Computed values

lithium zinc gallium oxide (LiZn2GaO4) (#121), (101) surface by r²SCAN -> ionization potential 5.81 eV
GaSiPN4 (Cc), (100) surface by r²SCAN (remark: may be polar) -> surface energy σ 2.15 J m⁻²
copper metaborate (CuB2O4) (#122) by r²SCAN (remark: the magnetic order is undecided) -> total magnetic moment per atom 0.10 μB per atom
CaGa2Si2As4 (#166) by r2SCAN+rVV10 -> shear elastic modulus 32 GPa, elastic modulus (E) 79 GPa